Computed values

The (110) face of tetragonal RhAg3Zn4 [P4/mmm] (6.5 Å film) was studied in DFT (PBEsol) (remark: doubtful), where its density of states within about 0.2 eV of the Fermi energy equals 0.340 states/eV per atom.
The (10-10) face of hexagonal Mg3Y3AgZn2 [P-62m] (6.5 Å film) was studied in OFR2, where its density of states within about 0.2 eV of the Fermi energy equals 1.134 states/eV per atom.
Within HSE06 hybrid DFT, the (100) surface of BaMnIrAs2 [I-4m2] (5.9 Å film) (remark: not the ground state) is found to have a density of states within about 0.2 eV of the Fermi energy of 0.270 states/eV per atom, a spin polarization near EF of 39.23 % and a largest single-site spin moment (m_max) of 4.140 Bohr magnetons.
Within DFT (PBEsol), the (010) face of monoclinic AuNi3Sn3 [Cm] (10.0 Å film) is found to have a density of states within about 0.2 eV of the Fermi energy of 0.629 states/eV per atom.
The (010) surface of AuAl [Pnma] (8.8 Å film) was studied in LDA+SOC (remark: doubtful), where its density of states within about 0.2 eV of the Fermi energy equals 0.240 states/eV per atom.
The (10-10) face of trigonal Ga5AlN3As3 [P31m] (16.0 Å film) was studied in DFT (PBEsol), where its density of states within about 0.2 eV of the Fermi energy equals 0.056 states/eV per atom.
The (100) face of tetragonal PdZn3 [I4/mmm] (3.7 Å film) was studied in DFT-LDA (remark: doubtful), where its density of states within about 0.2 eV of the Fermi energy equals 0.419 states/eV per atom.
The (010) face of monoclinic RuRh2Co2Al5 [Cm] (8.2 Å film) was studied in r2SCAN meta-GGA, where its density of states within about 0.2 eV of the Fermi energy equals 0.539 states/eV per atom.
Within r2SCAN meta-GGA, the (100) face of tetragonal YNbSi [I4/mmm] (7.9 Å film) is found to have a density of states within about 0.2 eV of the Fermi energy of 1.123 states/eV per atom.
Within DFT (PBEsol), the (100) face of tetragonal LaPdCuSn2 [P4/nmm] (4.5 Å film) is found to have a density of states within about 0.2 eV of the Fermi energy of 0.755 states/eV per atom.
tetragonal LaY2Sc2 [P4/mbm] was studied in DFT (PBEsol), where its density of states within about 0.2 eV of the Fermi energy equals 1.496 states/eV per atom, its polycrystalline shear modulus in the Voigt-Reuss-Hill approximation equals 22.34 GPa, its Young's modulus (Voigt–Reuss–Hill average) equals 56.75 GPa, its elastic constant C11 equals 62.75 GPa, its elastic constant C12 equals 35.04 GPa and its elastic constant C13 equals 27.75 GPa.
The (100) face of tetragonal Zr3Se2 [I4/mmm] (5.5 Å film) was studied in r2SCAN+SOC (remark: doubtful), where its density of states within about 0.2 eV of the Fermi energy equals 0.716 states/eV per atom.
Within r2SCAN meta-GGA, tetragonal ZrRhPdAl [I-4m2] is found to have a density of states within about 0.2 eV of the Fermi energy of 0.341 states/eV per atom and a mean Fermi velocity ⟨vF⟩ of 2.882 10⁵ m/s.
Within MGGAC, the (10-10) face of hexagonal CaY3 [P6_3/mmc] (12.6 Å film) is found to have a density of states within about 0.2 eV of the Fermi energy of 1.818 states/eV per atom.
The (110) face of tetragonal Ti3TaRu4 [P4/mmm] (8.7 Å film) was studied in HSE06 hybrid DFT, where its density of states within about 0.2 eV of the Fermi energy equals 0.482 states/eV per atom.
The (110) face of tetragonal Co8Si [I4/mmm] (10.4 Å film) was studied in r2SCAN meta-GGA, where its density of states within about 0.2 eV of the Fermi energy equals 0.632 states/eV per atom, its spin polarization near EF equals -49.62 % and its largest single-site spin moment (m_max) equals 1.928 Bohr magnetons.
A (111) film of PrSn3 (about 8 Å thick, with Pb for the outermost Sn) was studied in DFT-LDA (remark: doubtful), where its density of states within about 0.2 eV of the Fermi energy equals 3.266 states/eV per atom.
The (11-20) face of trigonal CoCu2Al3 [P3m1] (8.2 Å film) was studied in r2SCAN+rVV10, where its density of states within about 0.2 eV of the Fermi energy equals 0.460 states/eV per atom, its spin polarization near EF equals -12.70 % and its largest single-site spin moment (m_max) equals 1.620 Bohr magnetons.
The (001) surface of Ta2Pt [I4/mmm] (12.7 Å film) was studied in vdW-DF-C09, where its density of states within about 0.2 eV of the Fermi energy equals 1.091 states/eV per atom.
monoclinic Sr4Mg3Zn2 [C2/m] was studied in SG4, where its density of states within about 0.2 eV of the Fermi energy equals 0.837 states/eV per atom.
The (11-20) face of Hf2AlC MAX phase (8.1 Å film) was studied in r2SCAN+SOC, where its density of states within about 0.2 eV of the Fermi energy equals 0.638 states/eV per atom.
The (10-11) face of rhombohedral Ta5Ni8 [R-3m] (4.1 Å film) was studied in HSE06 hybrid DFT, where its density of states within about 0.2 eV of the Fermi energy equals 0.852 states/eV per atom.
The (110) face of tetragonal Ti2WRu [P4/mmm] (4.3 Å film) was studied in r2SCAN meta-GGA, where its density of states within about 0.2 eV of the Fermi energy equals 1.164 states/eV per atom.
The (10-11) face of rhombohedral Sr2P [R-3m] (11.2 Å film) was studied in r2SCAN meta-GGA, where its density of states within about 0.2 eV of the Fermi energy equals 0.448 states/eV per atom.
The (001) face of orthorhombic CaPdIn2 [Cmcm] (11.6 Å film) was studied in HSE03, where its density of states within about 0.2 eV of the Fermi energy equals 0.480 states/eV per atom.
The (100) face of orthorhombic ZrAgAl [Cmcm] (9.3 Å film) was studied in DFT (PBEsol), where its density of states within about 0.2 eV of the Fermi energy equals 0.556 states/eV per atom.
A thin film exposing the (001) face of CrPd4 (about 8 Å thick, with V for the outermost Cr) was studied in HSE06 hybrid DFT, where its density of states within about 0.2 eV of the Fermi energy equals 0.316 states/eV per atom, its spin polarization near EF equals 33.21 % and its largest single-site spin moment (m_max) equals 3.711 Bohr magnetons.
Within r2SCAN meta-GGA, the (0001) surface of Pt3In [P63/mmc] (11.5 Å film) is found to have a density of states within about 0.2 eV of the Fermi energy of 0.847 states/eV per atom.
monoclinic Ba3Zn4Ge2 [C2/m] was studied in r2SCAN+SOC, where its density of states within about 0.2 eV of the Fermi energy equals 0.546 states/eV per atom.
Hf2SiAsTe2 [P-4m2] was studied in DFT-LDA, where its density of states within about 0.2 eV of the Fermi energy equals 0.235 states/eV per atom, its polycrystalline shear modulus in the Voigt-Reuss-Hill approximation equals 39.66 GPa, its Young's modulus (Voigt–Reuss–Hill average) equals 95.90 GPa, its elastic constant C11 equals 173.5 GPa, its elastic constant C12 equals 48.65 GPa and its elastic constant C13 equals 27.97 GPa.
The (100) face of orthorhombic FeCoPt [Imm2] (6.6 Å film) was studied in DFT (PBEsol), where its density of states within about 0.2 eV of the Fermi energy equals 1.086 states/eV per atom, its spin polarization near EF equals -54.03 % and its largest single-site spin moment (m_max) equals 2.983 Bohr magnetons.
Within SCAN+rVV10, the (110) surface of Hf3ZrPd2 [P4mm] (9.3 Å film) is found to have a density of states within about 0.2 eV of the Fermi energy of 0.703 states/eV per atom.